Calculated properties

Compound; Space group; System; Method; Result
orthorhombic Ti₂Ga; Cmcm, No. 63; +4.5% shear strain between [001] and [100]; optB86b-vdW; calculated electronic band gap 0.00 eV
Hg3STe2; Imm2; -; r²SCAN; wavenumber of the lowest-lying optical phonon at the Brillouin zone centre (negative if imaginary) 17.83 cm⁻¹
orthorhombic ordered Fe₂Si₁.₅Ge₁.₅; C222, No. 21; -1.5% uniaxial strain along [001]; PBEsol; "strain-induced change in total energy 2.226 meV per atom; σ_uniaxial (tensile > 0) -3.746 GPa"
cubic ScMnPd₄; F4̄3m, No. 216; -; r²SCAN; calculated electronic band gap 0.00 eV